Simulation summary

Calculations on amorphous SiBN:H (16 at.% Si, 18 at.% B, 36 at.% N and 30 at.% H, density 2.708 g/cm³) with r²SCAN with HSE06's shift (remark: a learned potential made the glass; this method failed a lab check: refractive index) yield a refractive index at 633 nm of 2.169.